Simulation summary

Formula  System  Method  Remark  Result
bare ruthenium(0001)  reaction [C2F3O2]* + HfCl4 → Cl* + [C2F3O2]HfCl3* at a full inhibitor layer of CF3COOH (bound by CF3COOH → C2O2F3* + ½ H2; 6.3 per nm²), lateral cell area 1.57 nm², under 10 Pa of gas  transition-state theory on optB88-vdW//r²SCAN+rVV10  not checked against measurements; from a constrained structure, not a true saddle; the top may be a constrained point on the way into the layer; with estimated vibrations  log10 of the net rate per site in s⁻¹, ignoring competing reactions (150 °C) -23.9; log10 of the net rate per site in s⁻¹, ignoring competing reactions (250 °C) -19.4; log10 of the net rate per site in s⁻¹, ignoring competing reactions (350 °C) -16.3
methylated amorphous SiO2 (a model of SiOCH), with 2.8 Si-CH3 and 1.4 OH per nm²  tris(dimethylamino)silane adsorbed on a full inhibitor layer of (dimethylamino)trimethylsilane (bound by SiMe3(NMe2) + H* → SiC3H9* + C2H7N; 0.7 per nm²), 1.45 nm² cell, gas at 10 Pa  transition-state theory on optB88-vdW//r²SCAN+rVV10  not checked against measurements; one patch of a glass that a learned potential made; the slab may have a lower form; with estimated vibrations  log10 of the equilibrium fractional coverage by the intact molecule, ignoring reactions (250 °C) -5.2
a-HfO₂ (6.7 OH/nm²)  reaction O-H* + Hf(NMe2)4 → O-Hf(NMe2)3* + HNMe2 (Hf(NMe2)4 = tetrakis(dimethylamido)hafnium) at a full inhibitor layer of benzotriazole (bound by benzotriazole + OH* → C6H4N3* + H2O; 4.2 per nm²), simulation cell cross-section 1.19 nm²  ωB97M-V//r²SCAN+rVV10  not checked against measurements; a surface atom is drawn up, over an unknown barrier; one patch of a glass that a learned potential made  reaction energy (from the separated reactants to the adsorbed products) 1.15 eV; reaction energy (from the separated reactants to the separated products) 1.42 eV
bare copper(111)  reaction HfCp2Me2 → Hf(C5H5)2Me* + Me* (HfCp2Me2 = bis(cyclopentadienyl)dimethylhafnium) at a full inhibitor layer of pyridine (bound by pyridine → C5H4N* + ½ H2; 4.7 per nm²), less one molecule per cell,, lateral cell area 1.48 nm², under 10 Pa of gas  transition-state theory on rev-vdW-DF2//r²SCAN+rVV10  not checked against measurements; from a constrained structure, not a true saddle; its electronic state is in doubt; with estimated vibrations  Arrhenius activation energy of the reaction from the adsorbed state (250 °C) 1.78 eV; log10 of the rate constant of the reaction from the adsorbed state in s⁻¹ (250 °C) -5.1; log10 of the reverse rate constant in s⁻¹ (250 °C) 4.4; log10 of the forward rate per site in s⁻¹, ignoring the reverse reaction (250 °C) -14.2
TiN(111), with a full layer of O in the places of the next N, and H on one O in three, carrying the product of O-H* + Ru(acac)2(CO)2 → O-Ru(acac)(CO)2* + Hacac  reaction Ru(acac)(CO)2* + H2 → RuH(CO)2* + Hacac, lateral cell area 1.62 nm², under 10 Pa of gas  transition-state theory on optB88-vdW//r²SCAN+rVV10  not checked against measurements; the precursor's own reaction is doubtful  log10 of the net rate per site in s⁻¹, ignoring competing reactions (150 °C) -10.8; log10 of the net rate per site in s⁻¹, ignoring competing reactions (250 °C) -8.2; log10 of the net rate per site in s⁻¹, ignoring competing reactions (350 °C) -6.5; log10 of the net rate per site in s⁻¹, ignoring competing reactions (450 °C) -5.2
bare W(110)  reaction [C4H9S]* + Hf(NMe2)4 → NMe2* + [C4H9S]Hf(NMe2)3 (Hf(NMe2)4 = tetrakis(dimethylamido)hafnium) at a full inhibitor layer of butanethiol (bound by BuSH → C4H9S* + ½ H2; 6.1 per nm²), 1.48 nm² cell, gas at 10 Pa  transition-state theory on r²SCAN+rVV10  not checked against measurements; an inhibitor lifts off the surface, over an unknown barrier; from a constrained structure, not a true saddle; with estimated vibrations  log10 of the prefactor of the reaction from the adsorbed state in s⁻¹ (250 °C) 8.5; log10 of the rate constant of the reaction from the adsorbed state in s⁻¹ (250 °C) -70.7